Task: estimate the r²SCAN+rVV10 result for a single Sb adatom on monolayer MoSe2.
Answer: distance to the nearest Se atom (at the easiest hop's saddle) 3.59 Å, height above the clean surface's outermost atom (at the easiest hop's saddle) 3.12 Å, Bader charge (at the easiest hop's saddle) 0.06 e and magnitude of its Hirshfeld spin moment (at the easiest hop's saddle) 2.66 μB